DFT results

HSE predicts that a nearest-neighbor F(O)–H(i) pair in m-hafnium oxide (charge +1, spin 1/2, on the O site with 3 Hf at a mean 2.08 Å, about C1 symmetry, nucleus: O with 4 Hf at 2.12 to 2.29 Å, 2.13 Å from the atom with the most spin) (remark: this charge is never the stable one) has a principal ¹⁷O hyperfine value (smallest in size) of 3.28 MHz, a principal ¹⁷O hyperfine value (middle in size) of 4.79 MHz, a principal ¹⁷O hyperfine value (largest in size) of -17.1 MHz and a core-polarization part of the isotropic ¹⁷O hyperfine coupling of 4.03 MHz.
HSE predicts that N on O's site next to N on O's site in alpha-quartz SiO2 [P3221] (charge +1, spin 1/2, about C1 symmetry, nucleus: O with 2 Si at 1.59 to 1.63 Å, 2.74 Å from the atom with the most spin) has a principal ¹⁷O hyperfine value (smallest in size) of -3.23 MHz, a principal ¹⁷O hyperfine value (middle in size) of -3.42 MHz, a principal ¹⁷O hyperfine value (largest in size) of -9.87 MHz and a core-polarization part of the isotropic ¹⁷O hyperfine coupling of 1.51 MHz.
HSE predicts that a nearest-neighbor Si(Al)–V(Al) pair in sapphire (alumina) (charge +1, spin 3/2, about C3 symmetry, nucleus: O with 3 Al at 1.87 to 1.94 Å, with the most spin, mean of 3 alike) (remark: the ground state is unsure) has a principal ¹⁷O hyperfine value (smallest in size) of 24.6 MHz, a principal ¹⁷O hyperfine value (middle in size) of 24.8 MHz, a principal ¹⁷O hyperfine value (largest in size) of -97.4 MHz and a core-polarization part of the isotropic ¹⁷O hyperfine coupling of 34.0 MHz.